{"compound": "hexagonal ZrO", "method": "DFT-r2SCAN", "reflectance (λ = 450 nm) [%]": 50, "reflectance (λ = 550 nm) [%]": 61, "reflectance (λ = 633 nm) [%]": 52, "reflectance (λ = 650 nm) [%]": 51}
{"compound": "rhombohedral ScHf4Se8", "space_group": "R-3m", "method": "DFT-r2SCAN", "reflectance (λ = 450 nm) [%]": 35, "reflectance (λ = 550 nm) [%]": 30, "reflectance (λ = 633 nm) [%]": 21, "reflectance (λ = 650 nm) [%]": 19}
{"compound": "tetragonal SrIrCuSi2", "space_group": "I-4m2", "method": "DFT-r2SCAN", "reflectance (λ = 450 nm) [%]": 32, "reflectance (λ = 550 nm) [%]": 34, "reflectance (λ = 633 nm) [%]": 59, "reflectance (λ = 650 nm) [%]": 63}
{"compound": "tetragonal Y2NbIr4Ga3", "space_group": "P-4m2", "method": "DFT-r2SCAN", "reflectance (λ = 450 nm) [%]": 50, "reflectance (λ = 550 nm) [%]": 48, "reflectance (λ = 633 nm) [%]": 50, "reflectance (λ = 650 nm) [%]": 50}
{"compound": "Sc2ZrRu2", "space_group": "Cmmm", "method": "DFT-r2SCAN", "reflectance (λ = 450 nm) [%]": 44, "reflectance (λ = 550 nm) [%]": 47, "reflectance (λ = 633 nm) [%]": 56, "reflectance (λ = 650 nm) [%]": 57}
{"compound": "Sr3InAlSn2", "space_group": "Imm2", "method": "DFT-r2SCAN", "reflectance (λ = 450 nm) [%]": 49, "reflectance (λ = 550 nm) [%]": 47, "reflectance (λ = 633 nm) [%]": 43, "reflectance (λ = 650 nm) [%]": 43}
{"compound": "Y3Ru3InGa8", "space_group": "Pm-3m", "method": "DFT-r2SCAN", "reflectance (λ = 450 nm) [%]": 50, "reflectance (λ = 550 nm) [%]": 55, "reflectance (λ = 633 nm) [%]": 55, "reflectance (λ = 650 nm) [%]": 57}
{"compound": "cubic ZrCo4Zn", "space_group": "F-43m", "method": "DFT-r2SCAN", "reflectance (λ = 450 nm) [%]": 54, "reflectance (λ = 550 nm) [%]": 57, "reflectance (λ = 633 nm) [%]": 60, "reflectance (λ = 650 nm) [%]": 59}
{"compound": "tetragonal Ca2Rh5SiB2", "space_group": "P4/mbm", "method": "DFT-r2SCAN", "reflectance (λ = 450 nm) [%]": 40, "reflectance (λ = 550 nm) [%]": 46, "reflectance (λ = 633 nm) [%]": 45, "reflectance (λ = 650 nm) [%]": 45}
{"compound": "Y2Au3Ga5", "space_group": "P-4m2", "method": "DFT-r2SCAN", "reflectance (λ = 450 nm) [%]": 51, "reflectance (λ = 550 nm) [%]": 56, "reflectance (λ = 633 nm) [%]": 54, "reflectance (λ = 650 nm) [%]": 54}
{"compound": "monoclinic La4PtS7", "space_group": "C2/m", "method": "DFT-r2SCAN", "reflectance (λ = 450 nm) [%]": 27, "reflectance (λ = 550 nm) [%]": 22, "reflectance (λ = 633 nm) [%]": 20, "reflectance (λ = 650 nm) [%]": 20}
{"compound": "orthorhombic YCo2Al10", "space_group": "Cmcm", "method": "DFT-r2SCAN", "reflectance (λ = 450 nm) [%]": 59, "reflectance (λ = 550 nm) [%]": 61, "reflectance (λ = 633 nm) [%]": 62, "reflectance (λ = 650 nm) [%]": 63}
{"compound": "Pd4Pt", "space_group": "R-3m", "method": "DFT-r2SCAN", "reflectance (λ = 450 nm) [%]": 70, "reflectance (λ = 550 nm) [%]": 72, "reflectance (λ = 633 nm) [%]": 75, "reflectance (λ = 650 nm) [%]": 76}
{"compound": "tetragonal Pd5CdP", "space_group": "P4/mmm", "method": "DFT-r2SCAN", "reflectance (λ = 450 nm) [%]": 58, "reflectance (λ = 550 nm) [%]": 58, "reflectance (λ = 633 nm) [%]": 60, "reflectance (λ = 650 nm) [%]": 60}
{"compound": "orthorhombic NiRhCu6", "space_group": "Amm2", "method": "DFT-r2SCAN", "reflectance (λ = 450 nm) [%]": 62, "reflectance (λ = 550 nm) [%]": 65, "reflectance (λ = 633 nm) [%]": 68, "reflectance (λ = 650 nm) [%]": 69}
{"compound": "BaPd4Si2", "space_group": "P42/mnm", "method": "DFT-r2SCAN", "reflectance (λ = 450 nm) [%]": 51, "reflectance (λ = 550 nm) [%]": 50, "reflectance (λ = 633 nm) [%]": 55, "reflectance (λ = 650 nm) [%]": 57}